First-principles data

formula  symmetry  system  method  remark  result
orthorhombic TaVNi6  Pmm2  ε_biax = +3.6% in the (010) plane  SOGGA  -  volume per atom 11.8 A^3/atom
Ta3W2Mo3  Pmmm  -  r2SCAN  doubtful: two programs disagree under PBEsol  index of refraction at 589 nm 3.239; extinction coefficient k at 589 nm 3.235; extinction coefficient k at 193 nm 3.424
monoclinic TiMoReS6  Cm  +3.6% uniaxial strain parallel to [100]  r2SCAN+D3(BJ)  -  DOS near EF (about ±0.2 eV) 0.173 states/eV per atom; strain energy 1.861 meV/atom; σ (uniaxial, tension positive) 0.827 GPa
4H-ZnS  -  +1.8% [0001]/[1-100] shear strain  Stillinger-Weber (force field)  -  strain energy 0.413 meV/atom; shear stress τ 0.378 GPa
monoclinic AsSe  P2_1/c  +2% uniaxial strain parallel to [010]  MACE-MPA-0+D3(BJ) (machine-learned potential)  -  strain energy 0.608 meV/atom; σ (uniaxial, tension positive) 0.260 GPa
Hf2FeMg  P4/mmm  -  PBEsol  -  volume per atom 18.5 A^3/atom
triclinic C5H5NTe3  P-1  ε_biax = +2.4% in the (001) plane  HSE06+D3(BJ)  -  theoretical energy gap 0.79 eV
CaLaIrAu  Amm2  -  r2SCAN  -  DOS near EF (about ±0.2 eV) 0.468 states/eV per atom; mean Fermi velocity ⟨vF⟩ 4.781 10⁵ m/s
TaNb3S8  Imm2  -  r2SCAN+D3(BJ)  -  volume per atom 19.1 A^3/atom
MnZnF4  P-1  -  r2SCAN50  not the ground state  total magnetic moment per atom 0.83 Bohr magnetons per atom
La2Ag3Al  Fmmm  -  PET-OMat-S (machine-learned potential)  -  lowest optical-branch frequency at the BZ center (negative for an imaginary mode) -55.02 cm^-1
SrPtAl  P213  on the lattice of SrPtGa  PBEsol  -  DOS near EF (about ±0.4 eV) 0.508 states/eV per atom